{"formula": "RbNaCoO3", "sg": "C2/c", "xc": "r2SCAN+U shifted to the HSE06 gap", "refractive index at 589 nm (at 17° from a)": 2.26, "refractive index at 589 nm (along b)": 2.37, "refractive index at 589 nm (at 12° from c)": 2.71}
{"formula": "Ca2Cd2As3", "sg": "C2/m", "xc": "r2SCAN shifted to the HSE06 gap", "refractive index at 589 nm (along b)": 3.72, "refractive index at 589 nm (at 4° from a)": 3.83, "refractive index at 589 nm (nearly perpendicular to the ab plane)": 4.27}
{"formula": "rutile (TiO2)", "measured": "refractive index 2.52 (rutile, at 780 nm, in the basal plane), refractive index 2.71 (rutile, at 1529.6 nm, along c)", "xc": "r2SCAN shifted to the HSE06 gap", "refractive index at 589 nm (across c)": 2.50, "refractive index at 589 nm (along c)": 2.70}
{"formula": "TlFe2PdBr8", "sg": "Cm", "xc": "r2SCAN+U+rVV10 shifted to the HSE06 gap", "refractive index at 589 nm (nearly perpendicular to the bc plane)": 2.48, "refractive index at 589 nm (at 4° from c)": 2.69, "refractive index at 589 nm (along b)": 2.77}
{"formula": "MgCd2I6", "sg": "C2/m", "xc": "r2SCAN+rVV10 shifted to the HSE06 gap", "refractive index at 589 nm (at 38° from c)": 2.22, "refractive index at 589 nm (along b)": 2.26, "refractive index at 589 nm (at 52° from a)": 2.27}
{"formula": "ZnTcF6", "sg": "R-3", "xc": "r2SCAN shifted to the HSE06 gap", "refractive index at 589 nm (across c)": 1.63, "refractive index at 589 nm (along c)": 1.64}
{"formula": "C5H3CuIN3S", "sg": "P21/c", "xc": "r2SCAN+rVV10 shifted to the HSE06 gap", "refractive index at 589 nm (at 50° from a)": 1.80, "refractive index at 589 nm (along b)": 2.07, "refractive index at 589 nm (at 34° from c)": 2.35}
{"formula": "TcPO5", "sg": "C2/c", "xc": "r2SCAN shifted to the HSE06 gap", "refractive index at 589 nm (along b)": 3.43, "refractive index at 589 nm (at 6° from c)": 4.05, "refractive index at 589 nm (nearly perpendicular to the bc plane)": 5.21}
{"formula": "Cs2LaBiSe4", "sg": "P2/m", "xc": "r2SCAN shifted to the HSE06 gap + SOC", "refractive index at 589 nm (nearly perpendicular to the ab plane)": 2.87, "refractive index at 589 nm (at 8° from a)": 3.23, "refractive index at 589 nm (along b)": 3.43}
{"formula": "Mg3WO6", "sg": "R-3", "xc": "r2SCAN shifted to the HSE06 gap", "refractive index at 589 nm (across c)": 2.04, "refractive index at 589 nm (along c)": 2.02}
{"formula": "Na14Al4O13", "sg": "P21/c", "xc": "r2SCAN shifted to the HSE06 gap", "refractive index at 589 nm (at 21° from a)": 1.57, "refractive index at 589 nm (at 51° from c)": 1.58, "refractive index at 589 nm (along b)": 1.59}
{"formula": "TlSrTiCl6", "sg": "Cc", "xc": "r2SCAN+U+rVV10 shifted to the HSE06 gap", "refractive index at 589 nm (nearly perpendicular to the ab plane)": 1.93, "refractive index at 589 nm (along b)": 1.97, "refractive index at 589 nm (at 3° from a)": 1.98}